Calculated properties

BaO6SnZr2 in Pmm2 by PBEsol → Hill-averaged shear modulus G_H 64.62 GPa, aggregate Young's modulus Y (VRH) 167.1 GPa, Poisson's ratio ν_H in the Hill approximation 0.292, aggregate compressional wave velocity V_P 6.002 km/s, v_t (polycrystal) 3.250 km/s
rhombohedral BaTiO3 in R3m, +1.6% biaxial strain in the (0001) plane by LDA → energy difference ΔE with respect to the unstrained lattice 7.119 meV/atom, ⟨σ_∥⟩ (tension positive) 5.650 GPa
Ag6Se5Te in P3m1, [0001] axis strained by +1.5%, remaining dimensions unchanged by PBEsol → DOS within ~0.4 eV of E_F 0.337 states/eV per atom, energy difference ΔE with respect to the unstrained lattice 1.455 meV/atom, longitudinal stress in uniaxial tension (+) or compression (−) 1.322 GPa
zincblende CZr in F-43m by PBEsol → calculated lowest direct band-gap energy E_dir 0.491 eV
ordered Ge0.75Si0.25O2 in P2, +1% biaxial strain parallel to (001), zero out-of-plane strain by PBE0@PBE → calculated lowest direct band-gap energy E_dir 4.975 eV
F4K2Pd in I4/mmm by vdW-DF-cx → enthalpy of formation -2.24 eV/atom
C3NV4 in Pm-3m by r²SCAN → DOS within ~0.2 eV of E_F 0.589 states/eV per atom
bcc Sb by rev-vdW-DF2 (remark: doubtful: it includes the strain energy of another functional's geometry) → relative energy E_rel (reference: R-3m structure) 238.1 meV/atom
AlSe4Ta in P-6m2 by r²SCAN+rVV10 (remark: doubtful: it includes the strain energy of another functional's geometry) → enthalpy of formation -0.66 eV/atom
HfO6Pb2Zr in Cm, in the Pb2ZrTiO6 lattice by vdW-DF2 (remark: doubtful) → directionally averaged hole effective mass (harmonic mean) 0.585 m0
GeZr in Fm-3m by PBEsol → incompressibility 124 GPa
In2PI in P-6m2, at 2 GPa by r²SCAN → calculated lowest direct band-gap energy E_dir 0.416 eV